compound; space group; system; theory; remark; result
Ni3Ta; No. 223; neutral vacant Ta site, in the nickel-rich limit, using a cell of 32 atoms; optPBE-vdW; doubtful: it includes the strain energy of another functional's geometry; formation enthalpy 2.5 eV
ordered Sn4BiAs1.5P0.5; No. 6; -; MACE-MPA-0 (machine-learned potential); -; enthalpy of formation 0.0 eV/atom
TaNb2WC4; R3m; -; PBEsol; -; mean atomic volume 11 Å3/atom
Ga3Al2NP4; No. 5; -; PBEsol; -; "hole effective mass (harmonic mean over directions) 0.309 m_e; Al5NP4–Ga5NP4 mixing energy (I-4 endmembers as reference) -13.99 meV atom⁻¹"
ordered Sn0.5Ge0.5; No. 115; Sb on the Ge site (next to 2 Ge and 2 Sn), substituted fraction x = 1/16; HSE06; -; DOS within ~0.4 eV of E_F 0.124 states/eV per atom
TlCs2As (0 1 0) surface; No. 38; film thickness 11.2 Å; HLE16; -; calculated smallest valence-to-conduction band gap at the same k-point 0.602 eV
CoPt3; I4/mmm; (100) surface, 3.8 Å film; BEEF-vdW; -; vacuum work function 5.5 eV
HfNb2WN2; P4mm; neutral W-on-Hf antisite, 24-atom cell, from the pure elements; PET-OMAD-S (machine-learned potential); -; formation enthalpy 2.4 eV